First-principles data

r2SCAN+rVV10 gives Fe_3 cluster on the clean GaN(10-10) surface (energetically best arrangement flat on the substrate) a shortest Fe-Fe distance within the cluster of 2.23 Å, a shortest distance to a surface N atom of 1.88 Å, a net Bader charge on the cluster of 0.73 e, a net Hirshfeld spin moment on the cluster of 10.0 μB and an adhesion energy against the free cluster frozen in this shape (positive if bound) of 5.67 eV. r2SCAN+rVV10 gives Fe_6 cluster on the clean TaC(100) surface (energetically best arrangement flat on the substrate) a shortest Fe-Fe distance within the cluster of 2.37 Å, a shortest distance to a surface C atom of 1.90 Å, a net Bader charge on the cluster of 0.78 e, a net Hirshfeld spin moment on the cluster of 17.2 μB and an adhesion energy against the free cluster frozen in this shape (positive if bound) of 13.95 eV. r2SCAN+rVV10 gives 3-atom Fe cluster on the Pt(111) surface (energetically best arrangement flat on the substrate) (remark: includes a change of the slab's own moment) a shortest Fe-Fe distance within the cluster of 2.58 Å, a shortest distance to a surface Pt atom of 2.48 Å, a net Bader charge on the cluster of 1.76 e, a net Hirshfeld spin moment on the cluster of 10.8 μB and an adhesion energy against the free cluster frozen in this shape (positive if bound) of 10.16 eV. r2SCAN+rVV10 gives 5-atom Fe cluster on the Ir(111) surface (lowest in energy among the heaped or upright isomers) a shortest Fe-Fe distance within the cluster of 2.40 Å, a shortest distance to a surface Ir atom of 2.43 Å, a net Bader charge on the cluster of 1.91 e, a net Hirshfeld spin moment on the cluster of 16.4 μB and an adhesion energy against the free cluster frozen in this shape (positive if bound) of 12.85 eV.